We ran B2GP-PLYP-D3(BJ)//ωB97X-D3(BJ) on the gas-phase dissociative ionization e⁻ + MgCl(SMe) → Mg(SMe) + Cl⁺ + 2 e⁻ (remark: not checked against measurements) and found that its thermochemical threshold E_th(0 K) is 17.58 eV.
When the polar dissociation of an isolated B(SiCl3)Cl2 molecule to B(SiCl3)Cl⁺ and Cl⁻ by electron impact is calculated with B2GP-PLYP-D3(BJ)//ωB97X-D3(BJ) (remark: not checked against measurements), the thermochemical threshold E_th(0 K) is 8.74 eV.
When the polar dissociation of an isolated B2Cl4 molecule to BCl2BCl⁺ and Cl⁻ by electron impact (parent molecule: diboron tetrachloride) is calculated with CCSD(T)//ωB97X-D3(BJ) (remark: not checked against measurements), the thermochemical threshold E_th(0 K) is 8.75 eV.
We ran r2SCAN-D4//ωB97X-D3(BJ) on gas-phase dissociative attachment (e + Zr(SH) → SH + Zr⁻) (remark: not checked against measurements; a ground state's spin is unsure; an atom's spin-orbit lowering may be too small; the neutral has a lower form) and found that its thermochemical threshold E_th(0 K) is 3.21 eV.
We ran ωB97M-V//ωB97X-D3(BJ) on the gas-phase dissociative electron attachment e⁻ + Ti(vinyl)(OMe)3 → Ti(vinyl)(OMe)2⁻ + OCH3 (remark: not checked against measurements; a ground state's spin is unsure) and found that its thermochemical threshold E_th(0 K) is 3.72 eV.
When the gas-phase dissociative ionization e⁻ + HfCp(NMe2)3 → Hf(NMe2)3⁺ + Cp + 2 e⁻ is calculated with B2GP-PLYP-D3(BJ)//ωB97X-D3(BJ) (remark: not checked against measurements), the thermochemical threshold E_th(0 K) is 9.69 eV.
We ran ωB97M-V//ωB97X-D3(BJ) on H⁺ fragment ion production via e⁻ + MoH2F → MoHF + H⁺ + 2e⁻ in the gas phase (remark: not checked against measurements) and found that its thermochemical threshold E_th(0 K) is 16.04 eV.
When the gas-phase dissociative ionization e⁻ + TaCl4(SMe) → TaCl4⁺ + SMe + 2 e⁻ is calculated with r2SCAN-D4//ωB97X-D3(BJ) (remark: not checked against measurements), the thermochemical threshold E_th(0 K) is 9.82 eV.
We ran r2SCAN-D4//ωB97X-D3(BJ) on the gas-phase ion-pair formation e⁻ + SnF4(NMe3) → SnF4⁻ + NMe3⁺ + e⁻ (remark: not checked against measurements) and found that its thermochemical threshold E_th(0 K) is 6.43 eV.
We ran ωB97M-V//ωB97X-D3(BJ) on the gas-phase ion-pair formation e⁻ + Ru(C6H6)(cod) → Ru(C6H6)⁻ + cod⁺ + e⁻ (cod: 1,5-cyclooctadiene) (remark: not checked against measurements) and found that its thermochemical threshold E_th(0 K) is 11.76 eV.
When gas-phase dissociative attachment (e + Mo(NH3) → NH3 + Mo⁻) is calculated with B2GP-PLYP-D3(BJ)//ωB97X-D3(BJ) (remark: not checked against measurements; a ground state's spin is unsure), the thermochemical threshold E_th(0 K) is -0.31 eV.
We ran CCSD(T)//ωB97X-D3(BJ) on the gas-phase dissociative ionization e⁻ + SiEtF → SiF⁺ + C2H5 + 2 e⁻ (remark: not checked against measurements) and found that its thermochemical threshold E_th(0 K) is 10.38 eV.
When the gas-phase dissociative electron attachment e⁻ + CH2FCl → CHFCl⁻ + H is calculated with PBE0-D3(BJ)//ωB97X-D3(BJ) (remark: not checked against measurements), the thermochemical threshold E_th(0 K) is 3.09 eV.
We ran ωB97M-V//ωB97X-D3(BJ) on dissociative ionization of gas-phase VOBr2 by electron impact to give VOBr⁺ + Br + 2e⁻ (remark: not checked against measurements) and found that its thermochemical threshold E_th(0 K) is 11.97 eV.
When dissociative ionization of gas-phase IO2 by electron impact to give IO⁺ + O + 2e⁻ is calculated with CCSD(T)//ωB97X-D3(BJ) (remark: not checked against measurements), the thermochemical threshold E_th(0 K) is 12.21 eV.
We ran r2SCAN-D4//ωB97X-D3(BJ) on the gas-phase ion-pair formation e⁻ + Nb(NtBu)F → Nb(NtBu)⁺ + F⁻ + e⁻ (remark: not checked against measurements) and found that its thermochemical threshold E_th(0 K) is 9.18 eV.
When the gas-phase ion-pair formation e⁻ + GeMe2(vinyl) → GeMe(vinyl)⁺ + CH3⁻ + e⁻ is calculated with r2SCAN-D4//ωB97X-D3(BJ) (remark: not checked against measurements), the thermochemical threshold E_th(0 K) is 9.84 eV.
When dissociative electron capture by gaseous AsFCl2 to give AsFCl + Cl⁻ is calculated with ωB97M-V//ωB97X-D3(BJ) (remark: not checked against measurements), the thermochemical threshold E_th(0 K) is -0.28 eV.
When the gas-phase dissociative ionization e⁻ + Nb(OMe)2 → Nb(OMe) + OCH3⁺ (rearranged) + 2 e⁻ is calculated with r2SCAN-D4//ωB97X-D3(BJ) (remark: not checked against measurements), the thermochemical threshold E_th(0 K) is 12.39 eV.
We ran PBE0-D3(BJ)//ωB97X-D3(BJ) on H⁺ fragment ion production via e⁻ + NiPr → (CH3)2CN + H⁺ + 2e⁻ in the gas phase (parent molecule: isopropylnitrene) (remark: not checked against measurements) and found that its thermochemical threshold E_th(0 K) is 14.81 eV.
When the gas-phase dissociative electron attachment e⁻ + MgCl(OSiMe3) → MgCl + OSiMe3⁻ is calculated with r2SCAN-D4//ωB97X-D3(BJ) (remark: not checked against measurements), the thermochemical threshold E_th(0 K) is 1.91 eV.
When the gas-phase ion-pair formation e⁻ + tBuCOOH → (CH3)3CCO⁺ + OH⁻ + e⁻ (parent molecule: pivalic acid) is calculated with r2SCAN-D4//ωB97X-D3(BJ) (remark: not checked against measurements), the thermochemical threshold E_th(0 K) is 9.38 eV.
We ran ωB97M-V//ωB97X-D3(BJ) on H⁺ fragment ion production via e⁻ + HfH3Cl → HfH2Cl + H⁺ + 2e⁻ in the gas phase (remark: not checked against measurements) and found that its thermochemical threshold E_th(0 K) is 16.82 eV.
When the gas-phase dissociative electron attachment e⁻ + RhI → Rh + I⁻ is calculated with r2SCAN-D4//ωB97X-D3(BJ) (remark: not checked against measurements; a ground state's spin is unsure; an atom's spin-orbit lowering may be too small), the thermochemical threshold E_th(0 K) is -0.32 eV.